Simulation summary

RbKAuP [P21/m] / BEEF-vdW / E_form: -0.49 eV atom⁻¹
rhombohedral HfCaN2 [R-3m, no. 166] / DFT (PBEsol) / E_form: -1.77 eV atom⁻¹
Sc2TiS4 [Cmmm] / HSE06 hybrid DFT / E_form: -1.94 eV atom⁻¹
orthorhombic B3PN2 [Cmcm, no. 63] / r²SCAN+rVV10 / E_form: -0.67 eV atom⁻¹
TiZnIn2 [P4/mmm] / DFT (PBEsol) / E_form: -0.16 eV atom⁻¹
triclinic BaB2SiS6 [P1, no. 1] / r2SCAN meta-GGA / E_form: -1.06 eV atom⁻¹
monoclinic Ga2SrO4 [P21/m, no. 11] / AM05 / E_form: -2.32 eV atom⁻¹
monoclinic BiCdSbF8 [Cm, no. 8] / PET-MAD-S 1.6+D3(BJ) (machine-learned potential) / E_form: -2.52 eV atom⁻¹
monoclinic SnZnAu2STe3 [Cm, no. 8] / optB88-vdW / E_form: -0.19 eV atom⁻¹
cubic AgPdYMg [F-43m, no. 216] / DFT-LDA (remark: doubtful: it includes the strain energy of another functional's geometry) / E_form: -0.53 eV atom⁻¹
Li2BaTiO4 [I-42m] / RPA@r²SCAN / E_form: -2.84 eV atom⁻¹
trigonal MnSeF [P3m1, no. 156] / DFT-LDA (remark: doubtful: it includes the strain energy of another functional's geometry) / E_form: -1.07 eV atom⁻¹